With r2SCAN+rVV10, we obtain for CF3C(OH)=CHC(O)CF3 adsorbed on the bare GaN(10-10) surface (coverage 1.01 per nm², reacted: split into C5HO2F6 (on Ga and N) and H (on N), 1 O-H bond opened) (remark: not checked against measurements; other products may be lower) a reactive adsorption energy from the gas (negative if exothermic) of -4.22 eV.
With r2SCAN+rVV10, we obtain for hexafluorobutadiene adsorbed on Ge(100)-(2×1), with one OH and one H on each dimer, and every OH on the same side of the row (coverage 0.78 per nm², reacted: C4HOF6 (with OH from the surface, on Ge)) (remark: not checked against measurements; other products may be lower) a reactive adsorption energy from the gas (negative if exothermic) of -1.63 eV.
With r2SCAN+rVV10, we obtain for AlEt3 adsorbed on bare bixbyite In2O3(111) (coverage 0.56 per nm², reacted: split into AlC4H10 (on O) and C2H5 (on O), 1 Al-C bond opened) (remark: not checked against measurements; electrons probably enter the slab's conduction band, so it's sensitive to the cell and method; counts from the monomer, though the vapour can be largely dimers; other products may be lower) a reactive adsorption energy from the gas (negative if exothermic) of -3.41 eV.
With ωB97M-V//r2SCAN+rVV10, we obtain for acetic acid adsorbed on α-cristobalite SiO2(101) with 4.9 Si-H per nm² (coverage 0.61 per nm², reacted: C2H5O2 (with H from the surface, on Si)) (remark: not checked against measurements; other products may be lower) a reactive adsorption energy from the gas (negative if exothermic) of -1.57 eV.
With r2SCAN+rVV10, we obtain for SiMe4 adsorbed on bare TiN(111), ending in Ti (coverage 1.08 per nm², reacted: split into SiC4H7 (on Ti) and 5 × H (on Ti), 5 C-H bonds opened) (remark: this method missed its lab check; the slab's magnetism is unchecked; the slab's magnetism is probably much exaggerated; other products may be lower) a reactive adsorption energy from the gas (negative if exothermic) of -5.45 eV.
With r2SCAN+rVV10, we obtain for CoCp(CO)2 adsorbed on W(110), with half a layer of O in threefold hollows (2×1) (coverage 0.88 per nm², reacted: split into CoC6H5O (on W) and CO (on W), 1 Co-C bond opened) (remark: not checked against measurements; other products may be lower) a reactive adsorption energy from the gas (negative if exothermic) of -2.16 eV.
With rev-vdW-DF2//r2SCAN+rVV10, we obtain for XeF₂ on an aminated monoclinic HfO₂(001) slab with 3.8 bridging NH₂ and 3.8 bridging OH per nm² (coverage 0.95 per nm², reacted: split into Xe (unbound) and 2 × F (on Hf), 2 Xe-F bonds opened) (remark: not checked against measurements; the surface is metastable, as it has a lower form; other products may be lower) a reactive adsorption energy from the gas (negative if exothermic) of -3.03 eV.
With rev-vdW-DF2//r2SCAN+rVV10, we obtain for HBr adsorbed on hydroxylated α-Al2O3(0001), with 5.1 terminal OH and 5.1 bridging OH per nm² (coverage 0.73 per nm², reacted: split into Br (on Al) and H (on O), 1 Br-H bond opened) (remark: not checked against measurements; other products may be lower) a reactive adsorption energy from the gas (negative if exothermic) of -1.07 eV.
Calculations on Cl₂ precursor or reactant on an unpassivated β-Si₃N₄(0001) surface (coverage 0.67 per nm², reacted: split into 2 × Cl (on Si), 1 Cl-Cl bond opened) with HSE06-D3//r2SCAN+rVV10 (remark: not checked against measurements; the surface is metastable, as it has a lower form; other products may be lower) yield a reactive adsorption energy from the gas (negative if exothermic) of -3.78 eV.
Calculations on Ti(OiPr)4 adsorbed on bare rutile TiO2(110) (coverage 0.65 per nm², reacted: split into TiC9H21O3 (on O and Ti) and C3H7O (on Ti), 1 Ti-O bond opened) with rev-vdW-DF2//r2SCAN+rVV10 (remark: not checked against measurements; depends on the slab's thickness; other products may be lower) yield a reactive adsorption energy from the gas (negative if exothermic) of -2.79 eV.